First-principles data

According to rev-vdW-DF2, an atom of oxygen bound to the silicon-terminated (111) face of NiSi2 already covered with 7.8 CO units per square nanometer (surface cell area 1.15 nm²) (remark: the surface itself rearranges; an adsorbed state may be short-lived; the layer has a lower arrangement that the search missed; the layer is metastable) has a shortest bond from adsorbate O to surface Si of 1.71 Å.